* Ruddlesden-Popper SnBa₂O₄, (100) slab, 6.2 Å thick film: HSE12 calculated smallest direct gap 3.796 eV
* CoAuS₂ (P6₃/mmc), (112̄0) slab, 6.6 Å thick film: HSEsol calculated smallest direct gap 1.202 eV